Formula & Space group & System & Functional & Remark & Result \\
\hline
LaF3 (0001) surface & - & ligand transfer F* + B(NMe2)3 → NMe2* + BF(NMe2)2, which hands NMe2 to a top La atom (originally bonded to 9 F), 1.33 nm² surface cell & r2SCAN+rVV10 & not checked against measurements & energy of adsorption before the reaction step (negative if bound) -0.84 eV \\
hafnium zirconate & Pc, no. 7 & O-site S (SO), 2Hf+1Zr-coordinated O site (mean 2.11 Å), net spin polarization 1 μB in the +3 charge state and 0 μB in the +2 charge state, +2 state taken in its metastable configuration & DD-r2SCAN & one charge is never the lowest (negative U); the carrier changes its orbital on the way; such barriers missed their lab check, and real ones can be far lower & Marcus barrier for electron capture in charge state +3 2.31 eV \\
a free-standing (101) film of 8 cation layers cut from polar orthorhombic (Pca21) ZrO2 & - & polar axis c, with 1 × (O added as a peroxide) on each face per 37 Å² cell & r2SCAN+rVV10 & not checked against measurements; it may have no barrier to the lower form; only metastable & effective coordination number in cation layer 1, counted from the positively polarized surface 5.3; effective coordination number in cation layer 2, counted from the positively polarized surface 6.1; effective coordination number in cation layer 3, counted from the positively polarized surface 6.4; effective coordination number in cation layer 4, counted from the positively polarized surface 6.2; effective coordination number in cation layer 5, counted from the positively polarized surface 6.2; effective coordination number in cation layer 6, counted from the positively polarized surface 6.3 \\
a-InZnO (In:Zn = 2:1) & - & O atom (neighbours In at 2.06 Å (which has 5 O), In at 2.09 Å (5 O), In at 2.13 Å (5 O)), pristine structure from quench run 8 & LAK ΔSCF on r2SCAN geometries & not checked against measurements; a learned potential made the glass & O 1s core-level shift (CLS) from the mean O binding energy in the pristine film -0.15 eV \\
the gas-phase ligand exchange WH(CH3)5 + BH3 → WH2(CH3)4 + BH2CH3 & - & - & r2SCAN-D4//ωB97X-D3(BJ) & not checked against measurements & ΔH_rxn at 298 K -66.6 kJ mol⁻¹ \\
reaction MoH2Cp2* → MoH2(cyclo[CCHCHCHCH])(Cp)* + H* on Si-terminated tetragonal MoSi2(112) precovered with 4.8 I per nm² & - & surface cell area 1.65 nm² & RPBE//rev-vdW-DF2 & the surface itself rearranges; the layer rearranges into a higher form than its reference, and a lower one may exist; the reactant is unbound in this method, so this means little & activation energy from the adsorbed reactant 1.23 eV \\
H2O on Cl-precovered Rh(211) (5.6 Cl/nm²) & - & surface cell area 1.07 nm² & optB88-vdW//rev-vdW-DF2 & the same calculation in rev-vdW-DF2 missed its lab check on clean surfaces & adsorption energy (negative values indicate binding) -0.75 eV; shift in adsorption energy vs. the clean surface (positive if weaker) -0.09 eV \\
dititanium nitride & P42/mnm, no. 136 & Ti-site Zn (ZnTi) & r2SCAN & - & Zn site moment, m(Zn) 0 μ_B; relaxation volume ΔV_rel 0.2 Å3; closest Zn-N contact 2.09 Å \\